Computed values

| Formula | Space group | System | Functional | Remark | Formation enthalpy [eV] |
|---|---|---|---|---|---|
| Y2Co4Si3P | P4mm | neutral H_i defect, 40-atom cell, from the pure elements | MACE-MPA-0 (machine-learned potential) | - | 0.2 |
| Fe3Ge | Pm-3n | neutral Fe_Ge defect, 32-atom cell, Ge-rich | PBEsol | - | 1.1 |
| Fr4IrO4 | C2/m | neutral V_O defect, 36-atom cell, from the pure elements | r2SCAN+D3(BJ) | not the ground state | 3.9 |
| YbOs2 | P6_3/mmc | neutral V_Os defect (12-fold site), 36-atom cell, Yb-rich | MACE-MPA-0 (machine-learned potential) | - | 1.1 |
| Ba4As2ClI | P2/m | neutral Cl_As defect (site 1 of 2), 32-atom cell, from the pure elements | MACE-MPA-0 (machine-learned potential) | - | -1.1 |
| La3AgAl3Ge2 | P31m | neutral Al_i defect, 27-atom cell, from the pure elements | PET-OMAD-S (machine-learned potential) | - | 2.0 |
| In8P3As5 | R3m | neutral As vacancy (site 5 of 5), 48-atom cell, from the pure elements | r2SCAN | doubtful | 2.7 |
| PbFCl-type CaHCl | P4/nmm | neutral Ca vacancy, 48-atom cell, from the pure elements | HSE06 | doubtful: it includes the strain energy of another functional's geometry | 8.6 |
| Ba2LaTi2O7 | I4/mmm | neutral V_O defect (site 3 of 3), 24-atom cell, from the pure elements | HSE06 | doubtful: it includes the strain energy of another functional's geometry | 5.8 |
| Mg3CdZn2S6 | R3m | neutral V_Zn defect (site 2 of 2), 48-atom cell, from the pure elements | HSE06 | doubtful: it includes the strain energy of another functional's geometry | 4.9 |
| Au5Ag4Zn4 | P-1 | neutral Au_i defect, 26-atom cell, from the pure elements | LDA | doubtful: it includes the strain energy of another functional's geometry | 0.4 |
| YIr3 | C2/m | neutral V_Ir defect (site 1 of 3), 36-atom cell, Y-rich | PBEsol | - | 1.2 |
| LiRh4GaO8 | F-43m | neutral Rh_Ga defect, 56-atom cell, from the pure elements | r2SCAN+rVV10 | - | 4.3 |
| Na2SO3 | P-3 | neutral V_Na defect (site 3 of 3), 36-atom cell, from the pure elements | HSE06 | doubtful: it includes the strain energy of another functional's geometry | 3.7 |
| Sr2ZnGeN | P-1 | neutral V_Zn defect, 30-atom cell, from the pure elements | r2SCAN | - | -0.2 |
| Ga4B3P7 | Cm | neutral P vacancy (site 5 of 7), 42-atom cell, from the pure elements | PBEsol | - | 2.8 |
| V5Ru6Si | Cmmm | neutral V vacancy (next to 8 Ru), 36-atom cell, from the pure elements | MACE-MPA-0 (machine-learned potential) | - | 1.3 |
| Zr8C3N2 | C2/m | neutral C_i defect, 26-atom cell, from the pure elements | r2SCAN | - | -2.3 |
| Al3PAsSb | P1 | neutral V_Al defect (site 1 of 6), 48-atom cell, from the pure elements | HSE06 | doubtful: it includes the strain energy of another functional's geometry | 4.9 |
| Ti2MoAl5 | P4/mmm | neutral Mo_Ti defect (site 2 of 2), 32-atom cell, from the pure elements | TM | doubtful: it includes the strain energy of another functional's geometry | 0.4 |
| CaAu6Ge2 | P4/mmm | neutral Ca interstitial, 36-atom cell, from the pure elements | N12 | doubtful: it includes the strain energy of another functional's geometry | 0.1 |
| In7As3Sb4 | Cm | neutral In vacancy (site 6 of 7), 42-atom cell, from the pure elements | SCAN+rVV10 | doubtful: it includes the strain energy of another functional's geometry | 2.3 |
| Ga6Al2N5As3 | P1 | neutral V_N defect (site 1 of 5), 32-atom cell, from the pure elements | PET-MAD-S 1.6 (machine-learned potential) | - | 2.5 |
| MgLa2Rh3Ge4 | P-4m2 | neutral Rh_Ge defect (site 1 of 3), 30-atom cell, from the pure elements | r2SCAN | - | 1.3 |
| MgCd2S2Te | P3m1 | neutral O_i defect, 24-atom cell, from the pure elements | r2SCAN | - | -0.7 |
| InGaAl4Sb6 | Pm | neutral V_In defect, 48-atom cell, from the pure elements | PET-OMat-S+D3(BJ) (machine-learned potential) | - | 1.7 |
| Sc2ZrAl5 | I4/mmm | neutral Zr_i defect, 32-atom cell, from the pure elements | PBEsol | doubtful: it relaxed to a cell whose proportions differ from the given one's by over 8% | 2.4 |
| Ca3PdGa3Ge2 | P31m | neutral Ge-on-Pd antisite, 54-atom cell, from the pure elements | optB88-vdW | doubtful: it includes the strain energy of another functional's geometry | 0.9 |
| PdAu6 | P4/mmm | neutral Pd_i defect, 28-atom cell, Au-rich | r2SCAN | - | -0.6 |
| SrY3In4 | P4/mmm | neutral Y_In defect, 32-atom cell, from the pure elements | HSE06 | doubtful: it includes the strain energy of another functional's geometry | 1.3 |
| Pb4Sn2S3Se3 | Pmm2 | neutral V_S defect (site 1 of 3), 24-atom cell, from the pure elements | PET-OMat-S (machine-learned potential) | - | 2.1 |
| Sr2AuAg3Al4 | P-4m2 | neutral Ag-on-Al antisite (site 2 of 3), 30-atom cell, from the pure elements | PET-MAD-S 1.6 (machine-learned potential) | - | 0.4 |